Calculated properties

We ran GGA-PBEsol on a (1 0 0) slab of IrRhCo2 (I-4m2, no. 119) (thickness t = 7.2 Å) and found that its work function φ is 5.13 eV.
When a (10-11) slab of Co4Cu (R-3m, no. 166) (thickness t = 4.2 Å) is calculated with r²SCAN, the work function φ is 4.49 eV.
We ran HSE on the (11-20) surface of NbRuGe (P-6m2) (10.6 Å film) and found that its work function φ is 4.44 eV.
We ran GGA-PBEsol on a (0 1 0) slab of TiMoTaC3 (C2/m, no. 12) (thickness t = 9.3 Å) and found that its work function φ is 4.26 eV.
When a two-dimensional crystal of Hf3SSe2Te3 (R3, no. 146) (1 ML) is calculated with GGA-PBEsol (remark: doubtful), the work function φ is 4.81 eV.
We ran r²SCAN on a (1 1 0) slab of SrCaPdGa (Amm2, no. 38) (thickness t = 10.7 Å) and found that its work function φ is 3.04 eV.
We ran GGA-PBEsol on a (1 0 0) slab of HfPdGa2 (Pnma, no. 62) (thickness t = 16.3 Å) and found that its work function φ is 4.35 eV.
When a two-dimensional crystal of PtSnNb2S8 (Pm, no. 6) (2L) is calculated with HSE, the work function φ is 6.01 eV.
When a (10-10) slab of La6AlSb2 (P-62m, no. 189) (thickness t = 14.7 Å) is calculated with optB88-vdW, the work function φ is 2.87 eV.
When a (1 1 0) slab of Hf2Pt2InSb (I-42d, no. 122) (thickness t = 8.9 Å) is calculated with r2SCAN+D3(BJ), the work function φ is 4.29 eV.
We ran HSE on a (10-10) slab of Ti3MoRh2 (P-3m1, no. 164) (thickness t = 3.8 Å) and found that its work function φ is 3.82 eV.
We ran GGA-PBEsol on the (001) surface of LaPdGe2 (Cmcm) (4.4 Å film) and found that its work function φ is 4.03 eV.
We ran optB88-vdW on a (1 0 0) slab of ZnAl (P4/nmm, no. 129) (thickness t = 12.7 Å) and found that its work function φ is 4.25 eV.
We ran LDA on the (100) surface of In4Sn (P4/nbm) (12.9 Å film) and found that its work function φ is 4.08 eV.
When the (110) surface of WPt4 (I4/m) (4.4 Å film) is calculated with HSE, the work function φ is 5.43 eV.
When a (1 1 0) slab of TiMo2Al (F-43m, no. 216) (thickness t = 11.0 Å) is calculated with HSE, the work function φ is 4.54 eV.